Crystal  Symmetry  Case  Method  Remark  Defect formation enthalpy with the Fermi energy at midgap [eV]  Thermodynamically stable charge state at E<sub>F</sub> = E<sub>VBM</sub> + E<sub>g</sub>/2 [e]
ordered In<sub>0.5</sub>Al<sub>0.5</sub>P  P-4m2, no. 115  Cu<sub>Al</sub> defect, using elemental reference phases for the atomic chemical potentials  r2SCAN with HSE06 band edges  not checked against measurements  2.42  -1